With r²SCAN, we obtain for hexagonal YHf2N3 [P6_3/mmc] a net spin moment of 0.0 μ_B/atom.